DFT results

monoclinic LiTaSiO5 (P2_1/c)
functional: r2SCAN
mean Bader basin volume (Li): 3.3 Å³
mean Bader basin volume (Ta): 8.9 Å³
mean Bader basin volume (Si): 2.8 Å³
mean Bader basin volume (O): 16.1 Å³

orthorhombic FrLa2CuS4 (Cmcm)
functional: r2SCAN+rVV10
mean Bader basin volume (Fr): 38.3 Å³
mean Bader basin volume (La): 21.5 Å³
mean Bader basin volume (Cu): 14.3 Å³
mean Bader basin volume (S): 30.7 Å³